Computed values

(Mg, Ta)-codoped w-AlN with Mg on 16.7% and Ta on 8.33% of cation sites, (0001) film, biaxial strain ε = +3%, one quasi-random cation arrangement in an Al36Mg8Ta4N48 cell / LDA (remark: the same calculation in r2SCAN+rVV10 missed its lab check) / square of the thickness-mode electromechanical coupling factor k_t: 33.0 %